At the r²SCAN level, an O atom (bonded to 2 In and 1 Zn; 2.93 Å from the defect) at interstitial H (charge +1; as a hydroxyl; nearest metals In at 2.5 Å, In at 2.5 Å, Zn at 2.6 Å, In at 2.7 Å and In at 2.7 Å) in low-density a-InGaZnO4 (ρ = 4.75 g/cm³) (remark: not checked against measurements; a learned potential made the glass; without the cell's charged background, about 0.2 eV higher per unit of positive charge; with the core hole its sign may differ) shows an initial-state O 1s binding-energy shift (relative to its element's mean in the defect-free film) of 0.27 eV and an initial-state O 1s binding-energy shift (relative to the same atom without the defect) of 0.46 eV.